Task: estimate the CCSD(T)//ωB97X-D3(BJ) result for the gas-phase dissociative electron attachment e⁻ + TiF2(NMe2) → TiF(NMe2)⁻ + F (remark: not checked against measurements; spin-contaminated).
Answer: reaction threshold energy from thermochemistry at 0 K 6.00 eV

Q: What does B2GP-PLYP-D3(BJ)//ωB97X-D3(BJ) give for the gas-phase dissociative electron attachment e⁻ + PCl2(NEt2) → PCl2⁻ + NEt2 (remark: not checked against measurements)?
A: The reaction threshold energy from thermochemistry at 0 K is 1.56 eV.

Task: estimate the ωB97M-V//ωB97X-D3(BJ) result for the gas-phase dissociative electron attachment e⁻ + ZnHF → ZnF⁻ + H (remark: not checked against measurements).
Answer: reaction threshold energy from thermochemistry at 0 K 1.52 eV

Q: What does ωB97M-V//ωB97X-D3(BJ) give for the polar dissociation of an isolated OsS2 molecule to OsS⁺ and S⁻ by electron impact (remark: not checked against measurements; a ground state's spin is unsure)?
A: The reaction threshold energy from thermochemistry at 0 K is 11.00 eV.

Q: What does PBE0-D3(BJ)//ωB97X-D3(BJ) give for e + CClI → Cl + CI+ + 2e (dissociative ionization, gas phase)?
A: The reaction threshold energy from thermochemistry at 0 K is 12.17 eV.

Q: What does PBE0-D3(BJ)//ωB97X-D3(BJ) give for the CF2CCl + F⁺ + 2e⁻ channel in the electron ionization of gas-phase C2F3Cl (parent molecule: chlorotrifluoroethylene)?
A: The reaction threshold energy from thermochemistry at 0 K is 22.38 eV.

Task: estimate the B2GP-PLYP-D3(BJ)//ωB97X-D3(BJ) result for the gas-phase ion-pair formation e⁻ + InF3(py) → InF2(py)⁺ + F⁻ + e⁻ (py: pyridine) (remark: not checked against measurements).
Answer: reaction threshold energy from thermochemistry at 0 K 8.31 eV

Q: What does CCSD(T)//ωB97X-D3(BJ) give for e + BFBr → Br + BF+ + 2e (dissociative ionization, gas phase) (remark: not checked against measurements)?
A: The reaction threshold energy from thermochemistry at 0 K is 13.03 eV.